With rev-vdW-DF2, we obtain for HfCp2(NH)Cl2 adsorbed on Hf/N-terminated HfN(100) a shortest Hf(adsorbate)–Hf(surface) bond length of 3.66 Å, a d(C_ads–Hf_surf), shortest of 2.77 Å, a d(Cl_ads–Hf_surf), shortest of 2.57 Å, a d(N_ads–Hf_surf), shortest of 2.17 Å, a longest Hf-C bond length in the adsorbate of 2.57 Å and a largest C-C bond length inside the adsorbate of 1.44 Å.